DFT results

crystal	system	theory	remark	result
a-Si3N4 surface bearing 4.3 NH2 groups and 4.3 NH groups per nm²	bis(ethylcyclopentadienyl)ruthenium adsorbed on a full inhibitor layer of 1,2,4-triazole (bound by triazole + NH2* → C2H2N3* + NH3; 3.4 per nm²), less one molecule per cell,, 1.16 nm² cell	r2SCAN+rVV10	one patch of a glass that a learned potential made; the slab has a lower form	shortest distance from the molecule's C to an inhibitor's H 2.46 Å; height of the precursor's Ru above the undisturbed layer's top heavy atom 0.8 Å; net Bader charge of the adsorbed molecule 0.01 e
wurtzite-type CoO(0001) surface with a bridging OH coverage of 5.7 nm⁻² (model of the native oxide of Co)	tricarbonyl(trimethylenemethane)ruthenium adsorbed on a full inhibitor layer of acetic acid (bound by AcOH + OH* → C2H3O2* + H2O; 5.7 per nm²), 1.40 nm² cell	r2SCAN+rVV10	-	shortest distance from the molecule's C to an inhibitor's H 2.58 Å; height of the precursor's Ru above the undisturbed layer's top heavy atom 3.2 Å; net Bader charge of the adsorbed molecule 0.00 e
bare C54-TiSi2(001)	tetrakis(dimethylamido)hafnium adsorbed on a full inhibitor layer of pyridine (bound by pyridine → C5H4N* + H*; 3.8 per nm²), 1.57 nm² cell	r2SCAN+rVV10	the slab has a lower form	shortest distance from the molecule's C to an inhibitor's H 2.48 Å; height of the precursor's Hf above the undisturbed layer's top heavy atom 2.4 Å; net Bader charge of the adsorbed molecule 0.00 e
clean TiN(100)	bis(ethylcyclopentadienyl)ruthenium adsorbed on a full inhibitor layer of acetylacetone (enol) (bound by Hacac → C5H7O2* + ½ H2; 3.4 per nm²), 1.78 nm² cell	r2SCAN+rVV10	its electronic state is in doubt	shortest distance from the molecule's C to an inhibitor's H 2.70 Å; height of the precursor's Ru above the undisturbed layer's top heavy atom 4.3 Å; net Bader charge of the adsorbed molecule 0.00 e
amorphous Al2O3 with 7.2×10¹⁴ OH/cm²	bis(ethylcyclopentadienyl)ruthenium adsorbed on a full inhibitor layer of butylphosphonic acid (bound by BuPO3H2 + OH* → PC4H10O3* + H2O; 5.4 per nm²), less one molecule per cell,, 1.11 nm² cell	r2SCAN+rVV10	one patch of a glass that a learned potential made; the reference layer relaxed to a lower form; the slab has a lower form	shortest distance from the molecule's C to an inhibitor's H 2.38 Å; height of the precursor's Ru above the undisturbed layer's top heavy atom -0.4 Å; net Bader charge of the adsorbed molecule 0.02 e
amorphous Ta2O5 with 4.7×10¹⁴ OH/cm²	bis(ethylcyclopentadienyl)ruthenium adsorbed on a full inhibitor layer of acetylacetone (enol) (bound by Hacac + OH* → C5H7O2* + H2O; 3.1 per nm²), 1.27 nm² cell	r2SCAN+rVV10	crowded by its periodic images; one patch of a glass that a learned potential made; the slab has a lower form	shortest distance from the molecule's C to an inhibitor's H 2.57 Å; height of the precursor's Ru above the undisturbed layer's top heavy atom 0.5 Å; net Bader charge of the adsorbed molecule 0.00 e